Simulation summary

Within DFT (r2SCAN), triclinic MgV3O8 (P1) is found to have an atomic volume of 11.5 Å³/atom.

Within DFT (r2SCAN), monoclinic Ba(O2)2 (barium superoxide) (C2/c) is found to have an atomic volume of 14.4 Å³/atom.